When an F atom (bonded to Hf of the surface; accepting an H bond from O) of reacted F2 (split into 2 × F (on Hf)) on HfO2(001) (monoclinic, hydroxylated, bridging OH at 7.6 nm⁻²) (surface concentration Γ = 0.95 nm⁻²) is calculated with HSE06 ΔSCF on r2SCAN+rVV10 geometries (remark: its lab check passed, but had no case like this; other products may be lower), the F 1s core ionization energy (relative to the vacuum level of the surface with no adsorbate, calibrated using one experimental peak) is 689.24 eV.
When the band of the rock of CH3 bonded to Si (mixed with the antisymmetric Si-C stretch of CH3 bonded to Si; motion of the slab's own bonds; the 3rd highest in wavenumber of 3 such; 2 modes per cell) at the reacting site before the step O-SiMe3* + SiH2(NEt2)2 → O-SiH2(NEt2)* + SiMe3(NEt2) (earlier: SiMe3(NMe2) binds at O-H and loses NMe2 as HNMe2) on α-cristobalite SiO2(101) with 4.9 single silanols per nm² (1.6 nm² cell) is calculated with r2SCAN+rVV10 (remark: such values missed their lab check in r2SCAN+rVV10; less sure, as it couples to atoms that were held), the harmonic band position averaged over modes with intensities as weights is 665 cm^-1 and the harmonic wavenumber after deuteration (H → D) is 501 cm^-1.